Simulation summary

Within CCSD(T)//ωB97X-D3(BJ), the gas-phase dissociation Ga(allyl)Me → Ga(allyl) + CH3 (remark: not checked against measurements) is found to have a bond dissociation energy at 0 K of 1.17 eV.

the gas-phase dissociation SiCl2BrI → SiCl2I + Br was studied in r2SCAN-D4//ωB97X-D3(BJ) (remark: not checked against measurements), where its bond dissociation energy at 0 K equals 3.69 eV.

Within ωB97M-V//ωB97X-D3(BJ), the gas-phase dissociation SiMe2(OMe) → SiMe(OMe) + CH3 (remark: not checked against measurements) is found to have a bond dissociation energy at 0 K of 2.07 eV.

Within ωB97M-V//ωB97X-D3(BJ), the gas-phase dissociation SiMe2(OMe)2 → SiMe2(OMe) + OCH3 (remark: not checked against measurements) is found to have a bond dissociation energy at 0 K of 5.22 eV.

Within B2GP-PLYP-D3(BJ)//ωB97X-D3(BJ), the gas-phase dissociation ZnEt(OSiH3) → ZnEt + SiH3O (remark: not checked against measurements) is found to have a bond dissociation energy at 0 K of 4.69 eV.

AlH₂Cl → AlHCl + H (gas phase) was studied in ωB97M-V//ωB97X-D3(BJ) (remark: not checked against measurements), where its bond dissociation energy at 0 K equals 3.61 eV.

Within r2SCAN-D4//ωB97X-D3(BJ), the gas-phase dissociation TaCl4(OiPr) → TaCl3(OiPr) + Cl (remark: not checked against measurements) is found to have a bond dissociation energy at 0 K of 4.03 eV.

the gas-phase dissociation guan → CH3CHNC(N(CH3)2)NCH(CH3)2 + CH3 (parent molecule: the neutral radical of the N,N'-diisopropyl-2-dimethylamidoguanidinato ligand) was studied in ωB97M-V//ωB97X-D3(BJ) (remark: not checked against measurements), where its bond dissociation energy at 0 K equals 0.91 eV.

Within ωB97M-V//ωB97X-D3(BJ), the gas-phase dissociation Nb(vinyl)F4 → NbF4 + C2H3 (remark: not checked against measurements) is found to have a bond dissociation energy at 0 K of 2.67 eV.

Within B2GP-PLYP-D3(BJ)//ωB97X-D3(BJ), the gas-phase dissociation SnCl2(NMe2)2 → SnCl(NMe2)2 + Cl (remark: not checked against measurements) is found to have a bond dissociation energy at 0 K of 3.61 eV.

the gas-phase dissociation PH2Br → PHBr + H was studied in ωB97M-V//ωB97X-D3(BJ) (remark: not checked against measurements), where its bond dissociation energy at 0 K equals 3.28 eV.

Within ωB97M-V//ωB97X-D3(BJ), the gas-phase dissociation B(SMe)3 → B(SMe)2 + SMe (remark: not checked against measurements) is found to have a bond dissociation energy at 0 K of 4.27 eV.

Within PBE0-D3(BJ)//ωB97X-D3(BJ), the gas-phase dissociation Y(tBu)Cl2 → YCl2 + tBu (remark: not checked against measurements) is found to have a bond dissociation energy at 0 K of 2.39 eV.

Within ωB97M-V//ωB97X-D3(BJ), CF₂Cl → CF₂ + Cl (gas phase) (remark: not checked against measurements) is found to have a bond dissociation energy at 0 K of 2.01 eV.

Within B2GP-PLYP-D3(BJ)//ωB97X-D3(BJ), TiF₂Cl → TiF₂ + Cl (gas phase) (remark: not checked against measurements) is found to have a bond dissociation energy at 0 K of 4.76 eV.

Within PBE0-D3(BJ)//ωB97X-D3(BJ), the gas-phase dissociation HfCpCl2 → HfCpCl + Cl (remark: not checked against measurements; a ground state's spin is unsure) is found to have a bond dissociation energy at 0 K of 5.24 eV.

Within r2SCAN-D4//ωB97X-D3(BJ), the gas-phase dissociation EtCHO → CH3CH2CO + H (parent molecule: propanal) (remark: not checked against measurements) is found to have a bond dissociation energy at 0 K of 3.62 eV.

the gas-phase dissociation AlMe3(py) → AlMe3 + pyridine (py: pyridine) was studied in ωB97M-V//ωB97X-D3(BJ) (remark: not checked against measurements), where its bond dissociation energy at 0 K equals 1.08 eV.

Within B2GP-PLYP-D3(BJ)//ωB97X-D3(BJ), the gas-phase dissociation Bi(OH)3 → Bi(OH)2 + OH (remark: not checked against measurements) is found to have a bond dissociation energy at 0 K of 3.37 eV.

Within CCSD(T)//ωB97X-D3(BJ), gas-phase GeF₂(NH₂)₂ fragmentation yielding GeF₂(NH₂) and NH₂ (remark: not checked against measurements) is found to have a bond dissociation energy at 0 K of 3.93 eV.

WSF₂ → WSF + F (gas phase) was studied in B2GP-PLYP-D3(BJ)//ωB97X-D3(BJ) (remark: not checked against measurements), where its bond dissociation energy at 0 K equals 6.18 eV.

C₅F₁₀O → (CF₃)₂CFC(O)CF₂ + F (gas phase) (parent molecule: perfluoro(3-methyl-2-butanone)) was studied in ωB97M-V//ωB97X-D3(BJ) (remark: not checked against measurements), where its bond dissociation energy at 0 K equals 4.76 eV.

ZrCl(NH₂)₂ → Zr(NH₂)₂ + Cl (gas phase) was studied in ωB97M-V//ωB97X-D3(BJ) (remark: not checked against measurements; a ground state's spin is unsure; spin-contaminated), where its bond dissociation energy at 0 K equals 5.48 eV.

the gas-phase dissociation BMe2(OH) → BMe(OH) + CH3 was studied in B2GP-PLYP-D3(BJ)//ωB97X-D3(BJ) (remark: not checked against measurements), where its bond dissociation energy at 0 K equals 4.31 eV.